| crystal | space group | case | method | computed band gap E_g [eV] |
|---|---|---|---|---|
| Ta2NbAsO10 | Amm2, #38 | +3% (001) biaxial strain | optB88-vdW | 2.54 |
| ordered Zr0.75Ti0.25Si | Pm, #6 | uniaxial strain ∥ [010]: -1% | DFT-r2SCAN | 0.00 |
| ordered W0.25Mo0.75S1.25Se0.75 | Cm, #8 | (100) biaxial strain, ε_∥ = +1.5%, ε_⊥ = 0 | DFT-PBE | 0.76 |
| InGaAl2O6 | R3 | -2.4% biaxial strain in the (0001) plane | SCAN | 3.97 |